* IrPt [R-3m]: HISS+SOC density of states within about 0.2 eV of the Fermi level 0.933 states/eV per atom, mean Fermi velocity 5.496 10⁵ m/s
* GdHBr2 [P6_3/mmc], constrained to the ErHBr2 lattice: LDA (VWN) largest spin moment on one atom 6.954 μB
* ScIn3AlN5 [R3m]: SevenNet-l3i5 (machine-learned potential) shear modulus (Hill average) 50.83 GPa, Young's modulus (Hill average) 135.6 GPa, elastic constant C11 225.1 GPa, elastic constant C12 105.3 GPa, elastic constant C13 80.71 GPa, elastic constant C33 243.6 GPa
* LaBiO2S [P3m1]: PBEsol (remark: doubtful) hole mass (harmonic mean over directions) 1.043 m_e
* CaLaSi2 [Amm2]: TM energy of formation -0.72 eV per atom
* CdSn3TeSSe2 [Amm2], constrained to the CdZn3TeSSe2 lattice: r2SCAN density of states within about 0.2 eV of the Fermi level 0.309 states/eV per atom
* HfZrMoGa [P4mm]: r2SCAN volume 18.5 Å³ per atom
* CsRb5Au2Br4 [C2/m]: PBEsol (remark: doubtful) hole mass (harmonic mean over directions) 1.360 m_e
* KNaMg2Bi2 [P4mm]: r2SCAN energy of formation -0.57 eV per atom
* Hf6NbCr2In3 [Cmmm]: r2SCAN density 11.37 g/cm³, mean distance to the nearest neighbour 2.858 Å, lattice constant a 4.811 Å, lattice constant b 14.43 Å, lattice constant c 6.785 Å, mean distance from Cr to its 8 nearest neighbours 2.819 Å
* MgHg2BeTe4 [P-4m2]: HISS calculated band gap 1.77 eV
* CdMgO2 [P6_3/mmc]: PBEsol+U volume 15.6 Å³ per atom
* Na2CaGeCl6 [R3]: HSEsol calculated band gap 4.99 eV
* Ba6Se3TeS2 [C2/m], biaxially strained by -1% in the (001) plane: HSE06 calculated band gap 2.64 eV
* MgTaGe [P4/nmm]: PET-OMAD-S (machine-learned potential) bulk modulus 99 GPa
* InGa2AlO6 [R-3], biaxially strained by -0.75% in the (0001) plane: r2SCAN (remark: without LO-TO splitting) top optical phonon 713 cm⁻¹
* GdVO4 [P4/nbm]: optB86b-vdW+U+SOC largest spin moment on one atom 6.801 μB, largest orbital moment on one atom, in size 0.007 μB
* Na2In2TeSe3 [C2], constrained to the Ag2In2TeSe3 lattice: r2SCAN (remark: without LO-TO splitting) top optical phonon 245 cm⁻¹
* Au3Cu2 [Immm]: HSE06 calculated band gap 0.00 eV
* Ni2ZnSb [Fm-3m]: HSE06 bulk modulus 135 GPa
* ZnY2Sc [P4/mmm]: PET-MAD-S 1.6 (machine-learned potential) lowest optical phonon at the zone centre (negative if imaginary) 95.23 cm⁻¹
* Sn4TiS4Se6 [P3m1], biaxially strained by +2.25% in the (0001) plane: SevenNet-l3i5+D3(BJ) (machine-learned potential) energy relative to the unstrained cell 8.618 meV/atom, mean in-plane stress, positive in tension 2.482 GPa
* Ti2RuNiAl2 [P-6m2]: PBEsol resistivity times mean free path, ρλ (in the basal plane) 12.60 10⁻¹⁶ Ω m², resistivity times mean free path, ρλ (along c) 9.427 10⁻¹⁶ Ω m², Poisson's ratio (Hill average) 0.362, longitudinal speed of sound in a polycrystal 6.098 km/s, transverse speed of sound in a polycrystal 2.836 km/s, elastic Debye temperature 394.0 K
* CsRb3Sr2Ca2As4 [Fmm2]: GW (G0W0@r²SCAN) calculated band gap 2.05 eV
* Ge4C [R3m], biaxially strained by +1% in the (0001) plane: HSE12 volume 18.5 Å³ per atom
* Hf2SnS6 [P-3m1], under an applied pressure of 1 GPa: r²SCAN+D3(BJ) (remark: without LO-TO splitting) top optical phonon 368 cm⁻¹
* PdAgCu [P3m1]: PBEsol resistivity at 300 K 3.2 μΩ cm
* Ag4IClBr2 [I-4]: HISS bulk modulus 29 GPa
* BaMo2O4 [I41/amd], on the lattice of CaMo2O4: r2SCAN calculated smallest direct gap 0.379 eV
* Ga2BAs3 [P3m1]: r²SCAN+D3(BJ)-ATM+SOC calculated band gap 0.26 eV
* rocksalt PbTe, +1.5% uniaxial deformation along [110]: GFN1-xTB (tight binding) energy relative to the unstrained cell 1.129 meV/atom, uniaxial stress, positive in tension 0.796 GPa
* MgZnY4Sc2N2 [I4/mmm]: HSE06 transverse speed of sound in a polycrystal 3.755 km/s, elastic Debye temperature 449.0 K